First-principles data

Formula  Case  Functional  Pt 4f7/2 core-level binding energy (CLBE, Fermi-level reference, aligned to one measured peak) [eV]  Platinum 4f7/2 core-electron binding energy shift (ΔCEBE) from the same level in the substrate [eV]
pristine Pt(111)  surface Pt atom (bonded to 9 Pt, and to O of the adsorbate; level with the adsorbate-free surface's top heavy atom; one of 2 alike) beside intact adsorbed OH, surface coverage 0.94 nm⁻²  RPBE ΔSCF on r²SCAN+rVV10 geometries  71.09  0.03